Computed values

C<sub>9</sub>H<sub>12</sub>N<sub>2</sub>O<sub>5</sub> (space group P2<sub>1</sub>, #4) by r²SCAN+SOC → r²SCAN bandgap including SOC 3.05 eV